{"compound": "Ta2MoAsP2", "space_group": "Amm2", "method": "PET-MAD-S 1.6 (machine-learned potential)", "remark": "without LO-TO splitting", "top optical phonon [cm⁻¹]": 382}
{"compound": "MgBe2ZnS4", "space_group": "P-42m", "system": "(001) plane strained biaxially by +2%", "method": "SevenNet-0 (machine-learned potential)", "remark": "without LO-TO splitting", "top optical phonon [cm⁻¹]": 513}
{"compound": "Cs3Au3P2", "space_group": "R-3m", "system": "+0.75% uniaxial strain parallel to [11-20]", "method": "HSE06 hybrid DFT", "remark": "without LO-TO splitting", "top optical phonon [cm⁻¹]": 301}
{"compound": "Cd4Co", "space_group": "I4/m", "system": "(001) plane strained biaxially by +2.25%", "method": "PET-OMat-S (machine-learned potential)", "remark": "without LO-TO splitting", "top optical phonon [cm⁻¹]": 192}
{"compound": "Hf3P4", "space_group": "R-3m", "method": "DFT (PBEsol)", "remark": "without LO-TO splitting", "top optical phonon [cm⁻¹]": 354}
{"compound": "Ba3Fe2PbO9", "space_group": "P-3m1", "method": "DFT (PBEsol)", "remark": "not the ground state; without LO-TO splitting", "top optical phonon [cm⁻¹]": 512}
{"compound": "MgHg2Zn3S6", "space_group": "P3m1", "method": "PET-OMAD-S+D3(BJ) (machine-learned potential)", "remark": "without LO-TO splitting", "top optical phonon [cm⁻¹]": 395}
{"compound": "Be2PN3", "space_group": "Cmc21", "system": "external pressure of 10 GPa", "method": "r2SCAN+D3(BJ)", "remark": "without LO-TO splitting", "top optical phonon [cm⁻¹]": 1076}
{"compound": "Cd4HgS4Se", "space_group": "R3m", "method": "PET-MAD-S 1.6 (machine-learned potential)", "remark": "without LO-TO splitting", "top optical phonon [cm⁻¹]": 294}
{"compound": "YRhC2", "space_group": "Amm2", "system": "-1% uniaxial strain parallel to [010]", "method": "HSE06 hybrid DFT", "remark": "without LO-TO splitting", "top optical phonon [cm⁻¹]": 1497}
{"compound": "NiCo2Sn2", "space_group": "P-6m2", "method": "r2SCAN meta-GGA", "remark": "not the ground state; without LO-TO splitting", "top optical phonon [cm⁻¹]": 273}
{"compound": "K4SeTe", "space_group": "P4/mmm", "method": "r2SCAN meta-GGA", "remark": "without LO-TO splitting", "top optical phonon [cm⁻¹]": 147}
{"compound": "Au3In", "space_group": "Pmmn", "system": "(001) plane strained biaxially by -1.5%", "method": "r2SCAN meta-GGA", "remark": "without LO-TO splitting", "top optical phonon [cm⁻¹]": 162}
{"compound": "ZrFe4Au", "space_group": "F-43m", "system": "(001) plane strained biaxially by -1%", "method": "r2SCAN meta-GGA", "remark": "without LO-TO splitting", "top optical phonon [cm⁻¹]": 363}
{"compound": "Fr2CuAgTiS4", "space_group": "C222", "system": "-1% uniaxial strain parallel to [010]", "method": "DFT (PBEsol)", "remark": "without LO-TO splitting", "top optical phonon [cm⁻¹]": 421}
{"compound": "InTe (indium(II) telluride)", "space_group": "R-3m", "method": "rVV10", "remark": "without LO-TO splitting", "top optical phonon [cm⁻¹]": 191}